Q: What does r2SCAN give for a Zn atom (bonded to 5 O and 1 H; to 5 O without the defect; 1.75 Å from the defect) at an O vacancy holding two H (charge 0; as two H on metals; the missing O was bonded to 1 In, 1 Ga and 1 Zn; nearest metals Zn at 2.1 Å, In at 2.1 Å, Zn at 2.7 Å, Ga at 3.0 Å and Ga at 3.1 Å) in amorphous InGaZnO4 quenched at 3 K/ps (remark: such values missed their lab check; a learned potential made the glass)?
A: The C_Q(⁶⁷Zn) is -16.5 MHz and the EFG asymmetry parameter η is 0.54.

Q: What does r2SCAN+rVV10 give for the etch step *GaF3 + HF(g) → *GaF3-F + H (on 1 O) (HF splitting its H-F bond) on fluorinated β-Ga2O3(010), with 2.9 terminal F and 8.7 bridging F per nm² (1.37 nm² slab model) (remark: the surface is metastable, as it has a lower form)?
A: The out-of-plane dipole change per cell with the reaction products still adsorbed (relative to the surface before reaction, positive outwards) is -0.38 e Å.